MACE-MPA-0 (machine-learned potential) run on Ti3Al3CN5 [P3m1] finished: formation enthalpy = -1.24 eV atom⁻¹